Simulation summary

According to r2SCAN+rVV10, the (010) surface of LaCoAl [P21/c] (8.8 Å film) has a calculated band gap of 0.00 eV. At the r2SCAN level, a neutral Fe vacancy (site 2 of 3) in Fe4Co3NiB4 [Amm2] (36-atom cell, from the pure elements) shows a formation energy of 2.06 eV. At the PBEsol level, Ir substituting for Co in Fe6CoNi5 [P4/mmm] (1 in 4) shows a substitution energy of -0.04 eV. According to r2SCAN+SOC, Pb incorporated on the In sublattice (Pb(In)) in InMg7 [Fm-3m] (substituted fraction x = 1/8) (remark: doubtful: it includes the strain energy of another functional's geometry) has a substitution energy of 0.13 eV. At the HSEsol level, the (0 0 1) face of Sn2CuSr [Cmcm] (d_slab = 4.5 Å) shows a density of states within about 0.2 eV of the Fermi level of 0.627 states/eV per atom. According to LDA, O substituting for F (site 3 of 3) in Mg2AgF5 [Cmcm] (1 in 30) (remark: doubtful: it includes the strain energy of another functional's geometry) has a substitution energy of 2.65 eV. At the r2SCAN level, Mn incorporated on the Cu sublattice (Mn(Cu)) in khatyrkite (CuAl2) (x_Mn = 6.25%) shows a density of states within about 0.4 eV of the Fermi level of 0.346 states/eV per atom, a spin polarisation near the Fermi level of 0.00 %, a net spin moment of the cell of 3.373 μB and a largest spin moment on one atom of 2.938 μB. According to HSE12s, Ag incorporated on the Pd sublattice (Ag(Pd)) (next to 2 Ga, 8 Pd and 2 Zr) in GaPd6Zr [P4/mmm] (substituted fraction x = 1/24) (remark: doubtful) has a density of states within about 0.4 eV of the Fermi level of 0.160 states/eV per atom. According to PBEsol, Hf incorporated on the Ti sublattice (Hf(Ti)) (site 2 of 3) in Al2TaTi3C2 [P3m1] (substituted fraction x = 1/12) has a density of states within about 0.4 eV of the Fermi level of 0.377 states/eV per atom. According to r2SCAN, the (0 1 0) face of Cd3S2Te [Imm2] (d_slab = 19.3 Å) has an ionization energy of 5.49 eV. According to PBEsol, the (11-20) surface of Hf2PSe [R3m] (3.6 Å film) has a surface energy of 1.31 J/m². According to HISS, the (100) surface of Hf4Fe [I4/m] (3.8 Å film) has a work function of 3.86 eV. According to LDA, Sn2Si7C [R3m] has a volume of 19.8 Å³ per atom. According to PBEsol, Bi substituting for Sb (site 1 of 2) in Sr8Sb5Te [I-4] (1 in 10) has a substitution energy of 0.27 eV. At the MS-PBEl level, a neutral Y vacancy (V(Y)) (14-fold site) in AlY3N [Cmcm] (30-atom supercell, referenced to the pure elements) (remark: doubtful: it includes the strain energy of another functional's geometry) shows a formation energy of 2.71 eV. At the PBEsol+DMFT level, a neutral P antisite on the Ni site (P(Ni)) in NiCs2P2S6 [P21/c] (supercell of 44 atoms) shows a largest lasting moment of a d shell in the paramagnet of 1.836 μB and a largest instantaneous moment of a d shell of 1.893 μB. According to LDA, a neutral Mg vacancy (V(Mg)) in MgLi2Si [F-43m] (64-atom supercell, referenced to the pure elements) (remark: doubtful: it includes the strain energy of another functional's geometry) has a formation energy of -0.58 eV. At the r2SCAN level, PtCo3Ir4Sr8 [R3m] (remark: doubtful: it includes the strain energy of another functional's geometry) shows a formation energy of -0.26 eV per atom. According to HSE06, the (001) surface of PdAgF4 [P21/c] (5.6 Å film) (remark: doubtful: it includes the strain energy of another functional's geometry) has a surface energy of 0.37 J/m². According to mBEEF, a neutral Co vacancy in Ta2Co2AlSb [I-42d] (24-atom cell) has a calculated widest gap near the Fermi level of 0.405 eV and a calculated gap between filled and empty levels of 0.000 eV. According to r2SCAN, the (1 1 0) face of Nb2Ti2ZrN5 [I4mm] (d_slab = 8.7 Å) has a surface energy of 1.31 J/m². According to PBEsol, a thin (10-10)-oriented layer of BiAu (thickness: approx. 12 Å) has a work function of 4.02 eV. At the r2SCAN+SOC level, Mn substituting for Y in Y3ScO6 [R-3] (16.7% Mn) shows a net spin moment of the cell of 3.999 μB, a largest spin moment on one atom of 3.720 μB and a largest orbital moment on one atom, in size of 0.016 μB. According to PBEsol, the (1 0 0) face of Sn4FeMn [I422] (d_slab = 12.9 Å) has a magnetic moment of 0.64 μB per atom.